- ferroelectric Pca2_1 Hf0.5Zr0.5O2(001) film sandwiched between W(110) electrodes under short-circuit conditions, 8 cation planes thick, ordered alloy, bcc W strained to fit the film, abrupt single-domain model, polarization counted from cubic fluorite, with La in place of all the outermost cations and 1/2 O removed for each outermost cation at its top interface, polarized away from the top interface: PBEsol on r²SCAN+rVV10 geometries (remark: not checked against measurements) shift in the top-electrode electron injection barrier, referenced to the stoichiometric interface 0.60 eV
- a shorted capacitor of wurtzite Al0.67Sc0.33N (0001) between Pt(111) electrodes, 8 cation planes thick, ordered alloy with zigzag chains of the rarer cation, fcc Pt strained to fit the film, abrupt single-domain model, with Mg in place of all the outermost cations at its top interface, polarized away from the top interface: RPBE on r²SCAN+rVV10 geometries (remark: not checked against measurements) shift in the top-electrode electron injection barrier, referenced to the stoichiometric interface 0.23 eV
- ferroelectric Pca2_1 Hf0.5Zr0.5O2(001) film sandwiched between Mo(110) electrodes under short-circuit conditions, 8 cation planes thick, ordered alloy, bcc Mo strained to fit the film, abrupt single-domain model, polarization counted from cubic fluorite, with 1/2 O removed and 1/2 F added for each outermost cation at its top interface, polarized toward the top interface: RPBE on r²SCAN+rVV10 geometries (remark: not checked against measurements) shift in the top-electrode electron injection barrier, referenced to the stoichiometric interface 0.09 eV
- (001)-oriented SrRuO3/P4mm-PbTiO3/SrRuO3 heterostructure with RuO2-terminated electrodes under short-circuit boundary conditions, 17 cation planes thick, ending in PbO, cubic perovskite SrRuO3 strained to fit the film, abrupt single-domain model, with Sr in place of all the outermost cations at its top interface, polarized away from the top interface: RPBE on r²SCAN+rVV10 geometries (remark: not checked against measurements; sensitive to spin; a band edge is near the Fermi level in r2SCAN+rVV10, so carriers may spill into the film; a band edge is near the Fermi level in r2SCAN+rVV10, so carriers may spill into the film in the reference capacitor) shift in the top-electrode electron injection barrier, referenced to the stoichiometric interface 0.26 eV